Simulation summary

| compound | symmetry | system | method | result |
|---|---|---|---|---|
| rhombohedral HfZrTiN2 | #160 | - | HSE06 | ΔHf -1.53 eV/atom |
| tetragonal AgIn2AsS2 | #119 | under 1 GPa | PBE0 | computed smallest direct gap 1.484 eV |